DFT results

Task: estimate the r2SCAN result for NaMn<sub>2</sub>AsO<sub>6</sub> (R3) (element: Na).
Answer: average Na binding energy 3.02 eV atom⁻¹, average voltage for full Na extraction 3.02 V, (V<sub>filled</sub> − V<sub>empty</sub>)/V<sub>empty</sub> for Na insertion 11.8 %, energy of the fully Na-extracted structure relative to competing phases 78 meV per atom and average voltage for complete sodium deintercalation 3.02 V

Task: estimate the PBE+U result for NaMnAsPO7 (P1) (element: Na).
Answer: average Na binding energy 4.41 eV atom⁻¹, average voltage for full Na extraction 4.41 V and (V<sub>filled</sub> − V<sub>empty</sub>)/V<sub>empty</sub> for Na insertion 15.1 %

Q: What does r2SCAN+U give for pyroxene NaMnGe<sub>2</sub>O<sub>6</sub> (element: Na)?
A: The average Na binding energy is 4.02 eV atom⁻¹, the average voltage for full Na extraction is 4.02 V, the (V<sub>filled</sub> − V<sub>empty</sub>)/V<sub>empty</sub> for Na insertion is 8.1 %, the energy of the fully Na-extracted structure relative to competing phases is 122 meV per atom and the average voltage for complete sodium deintercalation is 4.02 V.

Task: estimate the r2SCAN result for Na<sub>8</sub>Sr<sub>3</sub>MgNi<sub>4</sub>F<sub>24</sub> (P1).
Answer: average Na binding energy 5.52 eV atom⁻¹, (V<sub>filled</sub> − V<sub>empty</sub>)/V<sub>empty</sub> for Na insertion 15.7 %, average voltage for full Na extraction 5.52 V, energy of the fully Na-extracted structure relative to competing phases 194 meV per atom and energy above hull after full Na removal 194 meV per atom

Task: estimate the r2SCAN+rVV10 result for NaZr2VSe4 (R-3m) (element: Na).
Answer: average Na binding energy 1.52 eV atom⁻¹, average voltage for full Na extraction 1.52 V, (V<sub>filled</sub> − V<sub>empty</sub>)/V<sub>empty</sub> for Na insertion 7.2 %, energy of the fully Na-extracted structure relative to competing phases 102 meV per atom and average Na binding energy 1.52 eV

Q: What does r2SCAN+U give for NaLaNiRuO6 (R3) (element: Na)?
A: The average Na binding energy is 4.25 eV atom⁻¹, the average voltage for full Na extraction is 4.25 V, the (V<sub>filled</sub> − V<sub>empty</sub>)/V<sub>empty</sub> for Na insertion is 2.4 %, the energy of the fully Na-extracted structure relative to competing phases is 158 meV per atom and the maximum strain on full Na extraction is 1.0 %.

Task: estimate the r2SCAN+U result for NaMnAsO<sub>4</sub> (Pc) (element: Na).
Answer: average Na binding energy 3.76 eV atom⁻¹, average voltage for full Na extraction 3.76 V, (V<sub>filled</sub> − V<sub>empty</sub>)/V<sub>empty</sub> for Na insertion 25.0 %, energy of the fully Na-extracted structure relative to competing phases 144 meV per atom and energy above hull after full Na removal 144 meV per atom